Calculated properties

crystal, symmetry, case, theory, result
HfN2Ti3, #38, +0.5% strain applied along the [010] axis, RPBE, V/N 13.6 Å3/atom
Al4CoNiPt2, #107, +2% equibiaxial strain in (001), r²SCAN, DOS near EF (about ±0.2 eV) 0.354 states/eV per atom; spin polarization ratio near the Fermi energy -17.33 %; largest atomic spin magnetic moment 1.349 μ_B